Computed values

Al$_2$PtBa$_2$ in R$\bar{3}$m | r2SCAN | incompressibility K: 23.7 GPa
Ga$_4$CO$_4$ in Cmc2$_1$ | r2SCAN | incompressibility K: 118 GPa
Sn$_2$Hg$_3$Ag$_4$Se$_9$ in P1 | r2SCAN+rVV10 | incompressibility K: 33.7 GPa
RhBi$_2$S$_4$ in C2/m | r2SCAN | incompressibility K: 33.2 GPa
K$_2$PrZrP$_3$O$_{12}$ in P2$_1$3 | r2SCAN | incompressibility K: 60.9 GPa
Ga$_2$Pt$_4$NiSc in P4/mmm | r2SCAN | incompressibility K: 195 GPa
Ru$_4$Ta$_3$Mg in Pmmm | r2SCAN | incompressibility K: 236 GPa
Bi$_2$Y$_2$O$_7$ in Fd$\bar{3}$m | r2SCAN | incompressibility K: 141 GPa
Y$_2$Ba$_3$O$_5$F$_2$ in I4/mmm | r2SCAN | incompressibility K: 92.0 GPa
Ag$_3$Sb$_4$F$_{24}$ in I$\bar{4}$3d | r2SCAN | incompressibility K: 23.0 GPa
Co$_2$CaGe$_2$ in I4/mmm | r2SCAN | incompressibility K: 84.3 GPa
RhVTa$_2$ in P4/mmm | r2SCAN | incompressibility K: 225 GPa
Bi$_2$Te$_2$S in P2$_1$/m | r2SCAN+rVV10 | incompressibility K: 34.0 GPa
La$_8$GeP$_5$ in I$\bar{4}$ | r2SCAN+rVV10 | incompressibility K: 68.2 GPa
PtZrSc$_2$ in Cmcm | r2SCAN | incompressibility K: 75.9 GPa
RuV$_5$ in Cmmm | r2SCAN | incompressibility K: 212 GPa
Au$_2$ScLa$_2$ in P4/mbm | r2SCAN | incompressibility K: 67.7 GPa
C21H13CdNO4 in P-1 | r2SCAN+rVV10 | incompressibility K: 16.9 GPa
SnTi$_5$ in Cmmm | r2SCAN | incompressibility K: 110 GPa
MgSr$_2$Ba$_3$ in Cmmm | r2SCAN | incompressibility K: 10.3 GPa
Pt$_3$NbLa$_2$Si$_4$ in P$\bar{4}$m2 | r2SCAN | incompressibility K: 144 GPa
Al$_3$Ni$_2$Ti in P4/mmm | r2SCAN | incompressibility K: 149 GPa
AgIr$_3$La$_2$As$_4$ in P$\bar{4}$m2 | r2SCAN | incompressibility K: 140 GPa
FeSr$_3$Ge$_2$O$_9$ in P$\bar{3}$m1 | r2SCAN+U | incompressibility K: 162 GPa